Q: What does evGW0@r2SCAN give for Ba₃ZrTi₂O₉ in Amm2 (-0.5% (001) biaxial strain)?
A: The calculated energy gap is 3.89 eV.

Q: What does GGA-PBEsol give for Hf₅TaVC₃ in P3m1 (under an applied pressure of 4.5 GPa)?
A: The calculated energy gap is 0.00 eV.

Q: What does r2SCAN meta-GGA give for Cd₄ScAlO₇ in P6₃/mmc?
A: The calculated energy gap is 0.72 eV.

Task: estimate the r2SCAN meta-GGA result for Sc₄CoZnAlGa in R3m.
Answer: calculated energy gap 0.00 eV